Calculated properties

DFT-PBEsol run on CuZnV4C2 in P-6m2, No. 187 finished: electron-phonon resistivity at 300 K = 50.4 μΩ-cm
DFT-PBEsol run on SnY2N in R-3m, No. 166 finished: electron-phonon resistivity at 300 K = 22.2 μΩ-cm